Simulation summary

wurtzite AlN (P63mc), Hf on Al's site next to Sc on Al's site, charge 0, spin 1/2, about C1 symmetry, nucleus: Al with 4 N at 1.86 to 1.92 Å, 3.05 Å from the atom with the most spin by r2SCAN on HSE06 geometries -> aluminum-27 nuclear quadrupole coupling eQV_zz/h 3.29 MHz, local spin population from Voronoi analysis 0.087 electrons